compound	symmetry	case	observed	theory	remark	result
Al₂O₅Si	Cmcm, No. 63	-	Al2O5Si (andalusite, Pnnm): transverse speed of sound = 5.572 km/s (single crystal, Reuss average from single-crystal constants, Brillouin scattering); Al2O5Si (sillimanite, Pnma): Debye temperature = 772 K (from elastic constants)	DFT-r2SCAN	-	polycrystalline transverse sound velocity 5.934 km s⁻¹; Debye temperature from elastic constants 938.3 K
lanthanum gallate (LaGaO₃)	Pm3̄m, No. 221	-	-	HSE06+BSE	-	power reflection coefficient at 589 nm 15.06 %; 589 nm refractive index 2.268
ZrNbNi12Sb2	I4/mmm	-	-	DFT-HSE06	-	formation energy -0.2 eV per atom
BiGa₆P₂Sb₃	P3m1, No. 156	-	-	DFT-HSE06	doubtful: it includes the strain energy of another functional's geometry	formation energy -0.2 eV per atom
silver carbide Ag₃C	P6₃22, No. 182	-	-	PET-OMat-S (machine-learned potential)	-	mean atomic volume 16 Å3/atom
zinc tungsten selenide ZnWSe₄	P2₁2₁2, No. 18	-	-	PET-OMAD-S (machine-learned potential)	-	mean atomic volume 22 Å3/atom
PdNi5	C2/m	-	-	MACE-MPA-0 (machine-learned potential)	without LO-TO splitting	ω_max(Γ) 269 1/cm
intermetallic CaTl₂Bi₂	P6₃/mmc, No. 194	-	-	PET-MAD-S 1.6 (machine-learned potential)	-	formation energy -0.3 eV per atom
intermetallic VCuGa₂	P4/mmm, No. 123	-	-	DFT-r2SCAN	-	elastic stiffness c13 103.2 GPa; elastic stiffness c33 243.0 GPa; elastic stiffness c44 84.64 GPa; polycrystalline Poisson's ratio ν (Hill average) 0.267; aggregate compressional wave velocity V_P 5.740 km s⁻¹; polycrystalline transverse sound velocity 3.238 km s⁻¹
Ga2SbBi	P-4m2	-	-	PET-OMAD-S (machine-learned potential)	-	mean atomic volume 30 Å3/atom
cobalt chromium selenide CoCr₂Se₄	C2/m, No. 12	+3% (001) biaxial strain, out-of-plane dimension fixed	-	DFT-PBEsol	-	average DOS within approximately ±0.2 eV of the Fermi level 0.406 states/eV per atom; spin polarisation of the electronic states near the Fermi level 72.79 %; maximum atom-resolved spin moment 2.891 μB; strain energy E_s 17.26 meV per atom; average of the two in-plane principal stresses (tension taken as positive) 5.116 GPa
Hf5MoC4N2	C2/m	-	-	PET-OMat-S (machine-learned potential)	without LO-TO splitting	ω_max(Γ) 699 1/cm